DFT results

* Mg2HgCdSe4 (I-42m, no. 121): r2SCAN+rVV10 computed smallest direct band-gap energy Eg,dir 1.50 eV, computed band gap with SOC 1.39 eV
* Rb3V3O8 (P-3m1, no. 164): r2SCAN+U electron effective mass in the ab plane 37 m_e